Calculated properties

Compound	System	Theory	Remark	Result
a 5-atom Mg cluster on graphene	lowest form found, unreacted with the surface	PBEsol	the same calculation in r2SCAN+rVV10 missed its lab check; a larger cell may hold a lower, longer shape	island binding energy per atom with respect to well-separated adatoms (> 0 if bound) 0.50 eV; single-atom removal energy, referenced to an isolated adatom on the surface 0.75 eV; per-atom energy with the bulk metal as zero 1.16 eV; cohesive energy per atom of the adsorbed cluster, including its bonding to the surface, vs. free atoms (positive = bound) 0.55 eV; energy to split into supported clusters of 3 and 2 atoms 1.65 eV
reaction Cu(acac)2* → Cu(acac)* + acac* on Al-terminated θ-CuAl2(001) precovered with 1.1 acac per nm²	1.83 nm² cell, acac: acetylacetonate	harmonic transition-state theory on rev-vdW-DF2	this method missed its lab check on clean surfaces' barriers; the barrier may be far too high, as the path may not begin at the reactant's lowest pose; the surface itself rearranges; may be too fast, as any rise to the separated fragments isn't counted	log10 of the reactive sticking coefficient at 300 °C, neglecting site blocking by the layer 0.0
polar Pca2₁ Hf$_{0.5}$Zr$_{0.5}$O$_2$ containing Bi on 18.8% of cation sites together with compensating O-site vacancies on 4.69% of O sites	stress-free, one quasi-random Hf13Zr13Bi6O61 cell	HSE06	not checked against measurements; uncertain, as one strain is very soft	K$_{VRH}$ 176 GPa; Hill shear modulus, G$_H$ 74 GPa
pristine (111) facet of Cu	ordered monolayer of the phosphonic acid C4H11O3P (R-PO(OH)2 → RPO3* + H2, R = butyl), 4.55 molecules per nm², 1 per cell	r2SCAN+rVV10 on rev-vdW-DF2 geometries	not checked against measurements	grafting energy per molecule from the vapour onto the ungrafted surface (favourable when negative) -1.19 eV; work function of the bare surface 4.96 eV
aqueous-phase scission of the Si-O linkage by HF in the Si(CH$_3$)$_3$-OH cluster representing a low-κ SiCOH dielectric	3 further explicit waters, etchant at 1 mol/L, direct path with no adduct	r2SCAN-D4/SMD//B3LYP-D4	this method missed its lab check	ΔG of the reactant complex vs. separated reactants (25 °C) 19.9 kJ/mol; activation free energy with respect to the isolated reactants at 25 °C (Si–F formation with Si–O scission) 97.8 kJ/mol; relative free energy of the product complex (PC) at 25 °C, with the sum of the isolated reactants set to zero 2.7 kJ/mol
free pair of neutral nitrogen and vanadium atoms	lowest electronic state found, relative to the separate atoms	scalar-relativistic r2SCAN	not checked against measurements; r2SCAN's free V atom has a configuration that isn't the lowest in CCSD(T)	potential energy of interaction with the atoms 1.3 Å apart -2.605 eV; potential energy of interaction with the atoms 1.4 Å apart -4.198 eV
the gas-phase dissociation AlH2(NH2) → AlH(NH2) + H	-	ωB97M-V//ωB97X-D3(BJ)	not checked against measurements	bond dissociation energy at 0 K 3.72 eV
(010)-oriented monoclinic ZrO$_2$ between two (001)-oriented TiN electrodes with O added at an areal density of 5.5 nm⁻²	N atom (bonded to 1 C at 1.34 Å and 4 Ti at 2.06 to 2.20 Å; bonded to the added C; in the electrode's outer plane) at C on O's site (0.8 Å outside the electrode's outer plane) in a stack	r2SCAN ΔSCF	atoms' shifts narrowly missed their lab check; one small model of the interface; includes a wider rearrangement of the stack; atoms move off their sites	ΔE$_B$(N 1s) relative to the same atom in the defect-free system 1.24 eV
α-cristobalite SiO$_2$(101) terminated by 4.9 non-geminal single silanol groups per nm²	reaction O-SiH2(NEt2)* + NH3 → O-SiH2(NH2)* + HNEt2 (co-reactant's ligand exchange; following O-H* + SiH2(NEt2)2 → O-SiH2(NEt2)* + HNEt2; the grafted Si is bonded to one O of the surface), 1.63 nm² cell	HSE06-D3(BJ)//r2SCAN+rVV10	not checked against measurements	adsorption energy before reaction (negative if bound) -0.55 eV; reaction energy from separated reactants to separated products 0.08 eV; reaction energy ΔE, separated reactants → separated products, at the most favorable site found -0.01 eV; reaction energy to the adsorbed product state, referenced to the separated reactants, before desorption -0.43 eV; energy of desorption of the gaseous product 0.51 eV
amorphous In-Ga-Zn-O (In:Ga:Zn = 1:2:1)	O atom (bonded to 3 Ga at 1.86 to 1.89 Å), defect-free, quenched sample 4	HSE06 on r2SCAN geometries	such values missed their lab check; a learned potential made the glass	C_Q(¹⁷O) 6.22 MHz
CO adsorbed on Ir(111)	1.03 nm² cell	rev-vdW-DF2	-	Φ at 7.8 adsorbates per nm² 6.23 eV; Bader net charge per adsorbed species (mean) at 7.8/nm² -0.12 e; Φ at 9.7 adsorbates per nm² 6.28 eV; Bader net charge per adsorbed species (mean) at 9.7/nm² -0.12 e; Φ at 11.6 adsorbates per nm² 6.40 eV; Bader net charge per adsorbed species (mean) at 11.6/nm² -0.13 e
amorphous InGaZnO$_4$ cooled from the melt at 270 K/ps	In atom (bonded to 5 O; to 6 O without the defect; 2.35 Å from the defect) at an O vacancy (charge +2; the missing O was bonded to 1 In and 2 Ga; nearest metals Ga at 1.6 Å, Ga at 2.1 Å, In at 2.3 Å, In at 3.3 Å and Zn at 3.6 Å)	r2SCAN	not checked against measurements; a learned potential made the glass; includes a lasting rearrangement of the glass; without the cell's charged background, about 0.2 eV higher per unit of positive charge; with the core hole its sign may differ	initial-state In 1s core-level shift (CLS) from the mean In binding energy in the defect-free film 0.32 eV; initial-state In 1s core-level binding energy shift relative to the same atom in the defect-free structure 0.32 eV
gaseous Mo(SiMe3)F5	name: pentafluoro(trimethylsilyl)molybdenum	ωB97X-D3(BJ)	the neutral has a lower form	largest fluorine–molybdenum–silicon bond angle 126 deg
Ir adatom on bare TiN(111), Ti-terminated	-	transition-state theory on r2SCAN+rVV10 with rev-vdW-DF2's prefactor	this method missed its lab check on barriers; the program warned about an electronic state; the slab's magnetism may be an artefact	single-path hopping rate in the most favourable direction at 25 °C 2.3e+06 s⁻¹; single-path hopping rate in the most favourable direction at 100 °C 3.4e+07 s⁻¹; single-path hopping rate in the most favourable direction at 250 °C 7.5e+08 s⁻¹; single-path hopping rate in the most favourable direction at 400 °C 4.2e+09 s⁻¹
elemental silicon	substitutional Mo impurity	DD-RSH-CAM	-	only stable charge state q 0.00 e
bare TiN(100) versus amorphous Al$_2$O$_3$ with 7.2 OH per nm²	initial uptake of W(CO)6 after the inhibitor (dimethylamino)trimethylsilane (100 Pa; a layer with a one-molecule gap in each cell wherever it stays), precursor at 10 Pa	transition-state theory on optB88-vdW//r2SCAN+rVV10 (no better than guessing on published processes)	r2SCAN+rVV10 missed its lab check on sticking probabilities; first steps on ideal surfaces, not a film's selectivity; one patch of a glass that a learned potential made; the limits are for a further step that takes 1 s or no time; the slab has a lower form; this approach missed its lab check on selectivity	lower-bound log₁₀ uptake-rate ratio, TiN(100)/Al$_2$O$_3$, at 150 °C 10.4; upper limit of the common logarithm of the ratio of the uptake rate on the (100) surface of TiN to that on Al$_2$O$_3$ at 150 °C 12.9
gas-phase dissociative ionization e⁻ + TiCl3(NEtMe) → TiCl2(NEtMe)⁺ (rearranged) + Cl + 2 e⁻	-	ωB97M-V//ωB97X-D3(BJ)	not checked against measurements	thermochemical onset at 0 K 11.49 eV
free pair of neutral selenium and tungsten atoms	lowest electronic state found, the interaction energy over the bare nuclei's repulsion	scalar-relativistic r2SCAN	not checked against measurements; lacks spin-orbit coupling, which matters here	V(r)/[Z₁Z₂e²/(4πε₀r)] at a separation of 1.6 Å 0.000414; V(r)/[Z₁Z₂e²/(4πε₀r)] at a separation of 1.8 Å 1.51e-05; V(r)/[Z₁Z₂e²/(4πε₀r)] at a separation of 2 Å -0.000164; V(r)/[Z₁Z₂e²/(4πε₀r)] at a separation of 2.2 Å -0.000242
HF/m-ZrO$_2$($\bar{1}$11) at a coverage of 6.8 HF per nm², starting from the clean surface	removal of one surface atom as H2O(g), 1.33 nm² cell	HSE06//r2SCAN+rVV10	not checked against measurements; a rebuilt layer, which a real surface needn't reach; an upper bound	lowest removal energy found among the sites, with any ligands supplied by the surface 1.19 eV
free pair of neutral tin and barium atoms	lowest electronic state found, classical scattering by the repulsive part of the potential, Ba striking Sn at rest, by laboratory energy	scalar-relativistic r2SCAN	not checked against measurements	stopping cross section due to elastic nuclear collisions at 216 eV 655 eV Å²; stopping cross section due to elastic nuclear collisions at 647 eV 1220 eV Å²; stopping cross section due to elastic nuclear collisions at 2157 eV 2280 eV Å²; stopping cross section due to elastic nuclear collisions at 6470 eV 3650 eV Å²
Nd-substituted m-phase HfO$_2$ (P21/c) with a Nd cation fraction of 6.25% and a compensating O-vacancy fraction of 1.56%	clamped to the polar phase's (001) plane at +2% biaxial strain, in its own lowest orientation, one quasi-random Hf30Nd2O63 cell	r2SCAN+rVV10	-	ECN(Nd) 6.2; average first-shell bond length of Nd 2.309 Å; ECN(Hf) 6.6; average first-shell bond length of Hf 2.123 Å; ECN(O) 3.4; average first-shell bond length of O 2.131 Å
wurtzite beryllium monoxide	interstitial Cl atom, with the pure elements as reservoirs	rev-vdW-DF2 with HSE06 band edges	a lower state may be missing; the guest may have taken a host atom's site; not checked against measurements	defect formation energy at mid-gap 9.76 eV; defect charge state q (E$_F$ at midgap) 1 e
aqueous conversion of [Zn(C2H2O2S)(H2O)4] (octahedral, singlet, ligand bound by 1 carboxyl O and 1 thiol S) to [Zn(C2H2O2S)(H2O)3] (trigonal bipyramidal, singlet, ligand bound by 1 carboxyl O and 1 thiol S)	balanced by liquid water; ligand, in any protonation state: thioglycolate	r2SCAN-D4/SMD//B3LYP-D4 with no outer waters	not checked against measurements	ΔG°(25 °C) -9.4 kJ/mol
CH$_3$C(O)CHC(CH$_2$)O* → CH$_3$CCHC(CH$_2$)O* + O* on Si-precovered Co/Si-terminated CoSi(100) (15.4 Si/nm²)	1.17 nm² cell	harmonic transition-state theory on rev-vdW-DF2	this method missed its lab check on clean surfaces' barriers; the surface itself rearranges; the layer rearranges into a higher form than its reference, and a lower one may exist	common logarithm of the rate constant of the back reaction in s⁻¹ per site, at 300 °C and unit coverages -0.9
pristine ruthenium (0001) substrate	surface Ru atom (bonded to 9 Ru, and to Cl of the adsorbate; level with the adsorbate-free surface's top heavy atom; one of 6 alike) beside intact adsorbed TiCl4, coverage 0.99 per nm²	r2SCAN on r2SCAN+rVV10 geometries	-	net Bader charge of the ruthenium atom in the ground state 0.07 e; final-state partial charge on Ru from Bader analysis, including the charge of the core hole -0.21 e; spread of the Ru 3d5/2 initial-state shifts across like atoms (highest minus lowest) 0.10 eV
a-GaZnO (Ga:Zn = 1:1)	O atom (bonded to 2 Ga and 1 Zn; to 1 Ga and 2 Zn without the defect; 2.02 Å from the defect) at an O vacancy holding one H (charge +1; as H on metal; the missing O was bonded to 2 Ga and 1 Zn; nearest metals Zn at 1.9 Å, Ga at 2.1 Å, Ga at 2.2 Å, Ga at 3.2 Å and Zn at 3.2 Å)	LAK on r2SCAN geometries	such values missed their lab check; a learned potential made the glass; the sign means little, as η is near 1	C_Q(¹⁷O) 3.42 MHz
free pair of neutral carbon and gold atoms	lowest electronic state found, head-on collision, by centre-of-mass energy	scalar-relativistic MP2	not checked against measurements	internuclear separation at closest approach for E = 1 eV 1.422 Å; internuclear separation at closest approach for E = 3 eV 1.364 Å; internuclear separation at closest approach for E = 10 eV 1.241 Å; internuclear separation at closest approach for E = 30 eV 1.073 Å; internuclear separation at closest approach for E = 100 eV 0.856 Å; internuclear separation at closest approach for E = 300 eV 0.659 Å
reaction Mo(NH3)* → Mo* + NH3* on Mo/N-terminated β-Mo2N(001)	-	RPBE//rev-vdW-DF2	this method puts whole depositions too far uphill; the program warned about an electronic state	reaction energy with each species adsorbed separately 0.28 eV
Mo(110), with half a layer of O in threefold hollows (2×1)	N atom (bonded to 2 C, and to 2 Mo of the surface) of intact adsorbed imidazole, coverage 0.89 per nm²	RPBE ΔSCF on r2SCAN+rVV10 geometries	its lab check passed, but had no case like this; at best metastable, as a reacted form is lower	E$_B$(N 1s) (E$_F$ = 0, calibrated to one experimental line) 399.69 eV
product complex of the gas-phase ligand exchange Al(N(CH3)2)3 + Al(CH3)3 → Al(N(CH3)2)2(CH3) + Al(N(CH3)2)(CH3)2	singlet	PBE0-D3(BJ)//ωB97X-D3(BJ)	not checked against measurements	enthalpy relative to the separated reactants at 298 K -242.9 kJ/mol
gas-phase reaction TiH(NEtMe)3 → Ti(NEtMe)2 + HNEtMe	-	CCSD(T)//PBE0-D3(BJ)	not checked against measurements; the saddle lies below the separated products; the products need a change of spin	ΔH‡ (298 K), one step 199.8 kJ/mol
gaseous BCl2(OMe)⁻	doublet, anion of: dichloro(methoxy)borane	ωB97X-D3(BJ)	the ion is at best metastable	center–ligand internuclear distance R(B–Cl) 1.907 Å; B-O internuclear distance 1.409 Å; angle subtended at B by two Cl atoms 109 deg; angle between the B–Cl and B–O bonds 113 deg